Computed values

gas-phase ion-pair formation e⁻ + MnCp(CO)(PF3) → Mn(CO)(PF3)⁺ + Cp⁻ + e⁻ by r2SCAN-D4//ωB97X-D3(BJ) (remark: not checked against measurements; a ground state's spin is unsure) => thermodynamic energy threshold E_thr at 0 K 9.00 eV
e + BH2(NiPr2) → NiPr2 + BH2+ + 2e (dissociative ionization, gas phase) by ωB97M-V//ωB97X-D3(BJ) (remark: not checked against measurements) => thermodynamic energy threshold E_thr at 0 K 13.79 eV
the gas-phase dissociative electron attachment e⁻ + As(OH)(OiPr)2 → As(OiPr)2⁻ + OH by ωB97M-V//ωB97X-D3(BJ) (remark: not checked against measurements) => thermodynamic energy threshold E_thr at 0 K 2.86 eV
gas-phase dissociative ionization e⁻ + V(OH)(OEt)3 → V(OH)(OEt)2⁺ + OEt + 2 e⁻ by r2SCAN-D4//ωB97X-D3(BJ) (remark: not checked against measurements; a structure keeps a stray imaginary mode) => thermodynamic energy threshold E_thr at 0 K 10.00 eV
the gas-phase dissociative ionization e⁻ + OsCp2 → OsCp + Cp⁺ + 2 e⁻ by CCSD(T)//ωB97X-D3(BJ) (remark: not checked against measurements; a structure keeps a stray imaginary mode) => thermodynamic energy threshold E_thr at 0 K 15.07 eV
gas-phase dissociative ionization e⁻ + LaCl2(OEt) → LaCl2⁺ + OEt + 2 e⁻ by r2SCAN-D4//ωB97X-D3(BJ) (remark: not checked against measurements; a structure keeps a stray imaginary mode) => thermodynamic energy threshold E_thr at 0 K 10.65 eV
gas-phase ion-pair formation e⁻ + Sb(NMe2)3 → Sb(NMe2)2⁻ + NMe2⁺ (rearranged) + e⁻ by ωB97M-V//ωB97X-D3(BJ) (remark: not checked against measurements) => thermodynamic energy threshold E_thr at 0 K 6.96 eV
gas-phase ion-pair formation e⁻ + BMe3(SMe2) → BMe2(SMe2)⁺ + CH3⁻ + e⁻ by r2SCAN-D4//ωB97X-D3(BJ) (remark: not checked against measurements) => thermodynamic energy threshold E_thr at 0 K 8.54 eV
the gas-phase dissociative ionization e⁻ + Mg(EtCp)(OH) → Mg(OH) + EtCp⁺ + 2 e⁻ by ωB97M-V//ωB97X-D3(BJ) (remark: not checked against measurements; a ground state's spin is unsure) => thermodynamic energy threshold E_thr at 0 K 11.41 eV
gas-phase ion-pair formation e⁻ + Ni(allyl)(hfac) → Ni(hfac)⁻ + allyl⁺ + e⁻, hfac: hexafluoroacetylacetonato by PBE0-D3(BJ)//ωB97X-D3(BJ) (remark: not checked against measurements; a ground state's spin is unsure) => thermodynamic energy threshold E_thr at 0 K 9.08 eV
gas-phase dissociative ionization e⁻ + La(iPr-fmd)3 → La(iPr-fmd)2⁺ + iPr-fmd + 2 e⁻, iPr-fmd: N,N'-diisopropylformamidinato by ωB97M-V//ωB97X-D3(BJ) (remark: not checked against measurements) => thermodynamic energy threshold E_thr at 0 K 9.03 eV
gas-phase ion-pair formation e⁻ + ScCp2H → ScCp2⁺ + H⁻ + e⁻ by PBE0-D3(BJ)//ωB97X-D3(BJ) (remark: not checked against measurements) => thermodynamic energy threshold E_thr at 0 K 7.30 eV
gas-phase dissociative ionization e⁻ + Zr(MeCp)(OMe) → Zr(OMe) + MeCp⁺ + 2 e⁻ by CCSD(T)//ωB97X-D3(BJ) (remark: not checked against measurements; a ground state's spin is unsure) => thermodynamic energy threshold E_thr at 0 K 12.50 eV
gas-phase ion-pair formation e⁻ + SbH2(NHtBu) → SbH2⁻ + NHtBu⁺ (rearranged) + e⁻ by CCSD(T)//ωB97X-D3(BJ) (remark: not checked against measurements) => thermodynamic energy threshold E_thr at 0 K 6.07 eV
gas-phase dissociative ionization e⁻ + LaH(NEtMe)2 → LaH(NEtMe) + NEtMe⁺ (rearranged) + 2 e⁻ by r2SCAN-D4//ωB97X-D3(BJ) (remark: not checked against measurements) => thermodynamic energy threshold E_thr at 0 K 8.65 eV
dissociative electron ionisation of an isolated PCl2(NiPr2) molecule into PCl(NiPr2)⁺, atomic chlorine and 2 outgoing electrons by PBE0-D3(BJ)//ωB97X-D3(BJ) (remark: not checked against measurements) => thermodynamic energy threshold E_thr at 0 K 9.90 eV
the gas-phase dissociative electron attachment e⁻ + AsCl2(NHtBu) → AsCl2⁻ + NHtBu by CCSD(T)//ωB97X-D3(BJ) (remark: not checked against measurements; a ground state's spin is unsure) => thermodynamic energy threshold E_thr at 0 K 1.09 eV
gas-phase dissociative ionization e⁻ + Hf(NMe2)3(OH) → Hf(NMe2)2(OH) + NMe2⁺ (rearranged) + 2 e⁻ by B2GP-PLYP-D3(BJ)//ωB97X-D3(BJ) (remark: not checked against measurements) => thermodynamic energy threshold E_thr at 0 K 9.90 eV
gas-phase dissociative ionization e⁻ + Ni(OH)(iPr-amd) → Ni(iPr-amd) + OH⁺ + 2 e⁻, iPr-amd: N,N'-diisopropylacetamidinato by ωB97M-V//ωB97X-D3(BJ) (remark: not checked against measurements) => thermodynamic energy threshold E_thr at 0 K 16.85 eV
gas-phase ion-pair formation e⁻ + SiEt(NMe2)2 → Si(NMe2)2⁺ + C2H5⁻ + e⁻ by CCSD(T)//ωB97X-D3(BJ) (remark: not checked against measurements) => thermodynamic energy threshold E_thr at 0 K 9.31 eV
gas-phase dissociative electron attachment e⁻ + Te(NH2)(NHtBu) → Te(NH2) + NHtBu⁻ by r2SCAN-D4//ωB97X-D3(BJ) (remark: not checked against measurements) => thermodynamic energy threshold E_thr at 0 K 1.30 eV
gas-phase dissociative ionization e⁻ + Si(NH2)(OMe)3 → Si(OMe)3 + NH2⁺ + 2 e⁻ by CCSD(T)//ωB97X-D3(BJ) (remark: not checked against measurements) => thermodynamic energy threshold E_thr at 0 K 16.09 eV
gas-phase ion-pair formation e⁻ + CoCp(CO)(NMe3) → CoCp(CO)⁻ + NMe3⁺ + e⁻ by r2SCAN-D4//ωB97X-D3(BJ) (remark: not checked against measurements; a ground state's spin is unsure) => thermodynamic energy threshold E_thr at 0 K 7.04 eV
gas-phase ion-pair formation e⁻ + TeH(SMe) → TeH⁻ + SMe⁺ (rearranged) + e⁻ by PBE0-D3(BJ)//ωB97X-D3(BJ) (remark: not checked against measurements) => thermodynamic energy threshold E_thr at 0 K 8.10 eV
gas-phase dissociative ionization e⁻ + Mg(SiMe3)2 → Mg(SiMe3)⁺ + SiMe3 + 2 e⁻ by PBE0-D3(BJ)//ωB97X-D3(BJ) (remark: not checked against measurements) => thermodynamic energy threshold E_thr at 0 K 7.96 eV
gas-phase ion-pair formation e⁻ + La(NEtMe)2(OH) → La(NEtMe)(OH)⁺ + NEtMe⁻ + e⁻ by PBE0-D3(BJ)//ωB97X-D3(BJ) (remark: not checked against measurements) => thermodynamic energy threshold E_thr at 0 K 7.39 eV
loss of H⁻ from SbH2(NiPr2) on gas-phase electron attachment to leave neutral SbH(NiPr2) by ωB97M-V//ωB97X-D3(BJ) (remark: not checked against measurements) => thermodynamic energy threshold E_thr at 0 K 1.83 eV
gas-phase dissociative ionization e⁻ + Hf(allyl)(NMe2)3 → Hf(NMe2)3 + allyl⁺ + 2 e⁻ by PBE0-D3(BJ)//ωB97X-D3(BJ) (remark: not checked against measurements) => thermodynamic energy threshold E_thr at 0 K 11.05 eV
gas-phase reaction e + TaClBr4 → TaClBr3 + Br⁺ + 2e by CCSD(T)//ωB97X-D3(BJ) (remark: not checked against measurements) => thermodynamic energy threshold E_thr at 0 K 14.50 eV
dissociative ionization of isolated AlCl2(hexamethyldisilazide) by electron impact, forming AlCl2 plus a rearranged hexamethyldisilazide cation and 2 electrons, hmds: bis(trimethylsilyl)amido by PBE0-D3(BJ)//ωB97X-D3(BJ) (remark: not checked against measurements) => thermodynamic energy threshold E_thr at 0 K 10.31 eV
gas-phase dissociative ionization e⁻ + InMe2(SiMe3) → InMe2 + SiMe3⁺ + 2 e⁻ by CCSD(T)//ωB97X-D3(BJ) (remark: not checked against measurements) => thermodynamic energy threshold E_thr at 0 K 8.94 eV
the gas-phase dissociative ionization e⁻ + MgCp2(OH2) → MgCp2 + H2O⁺ + 2 e⁻ by ωB97M-V//ωB97X-D3(BJ) (remark: not checked against measurements) => thermodynamic energy threshold E_thr at 0 K 12.73 eV